Computed values

compound  method  result
Li–O center in Ga18In18N36 (layer thickness 4 nm)  HSE06 multiphonon and radiative capture coefficients in Shockley-Read-Hall statistics  log₁₀ of the Shockley-Read-Hall (SRH) carrier lifetime -8.74 s
Ga17In19N36:Zn (thickness 1000 nm, background doping 1e17 cm⁻³)  VASP (HSE06 on PBE+U geometries)  log₁₀ of the Shockley-Read-Hall (SRH) carrier lifetime -5.81 s; solar-to-electric conversion efficiency 24.3 %
Ca in 10 nm of Ga18In18N36  HSE06 multiphonon and radiative capture in SRH statistics  log₁₀ of the Shockley-Read-Hall (SRH) carrier lifetime -6.64 s